Simulation summary

- the aqueous cleavage of the In-Sb bond of In(OH)2(H2O)-SbH2 (a cluster model of InSb) by water, 3 further explicit waters, in pure water, hydrolysis: r2SCAN-D4/SMD//B3LYP-D4 (remark: this method missed its lab check; the change with temperature is unreliable; the metal has fewer neighbors than in many solids, so may react far more easily than its film; the metal may hold too few waters; ωB97M-V's barriers on metals are below measured ones) log10 of the Eyring rate per bond in s⁻¹ (80 °C, in pure water) -5.4, log10 of the Eyring rate per bond in s⁻¹ (160 °C, in pure water) -3.1
- La₂CCl in #166, r²SCAN geometry: LAK ballistic conductance per area (across the (0001) plane) 0.182 ×10¹⁵ S/m², ballistic conductance per area (across the (10-10) plane) 0.417 ×10¹⁵ S/m², ballistic conductance per area (across the (11-20) plane) 0.424 ×10¹⁵ S/m², ballistic conductance per area (across the (10-11) plane) 0.413 ×10¹⁵ S/m²